rhombohedral As2CuK4Rb (space group R-3m, #166) / r2SCAN (remark: doubtful) / directionally averaged hole effective mass (harmonic mean): 1.135 m₀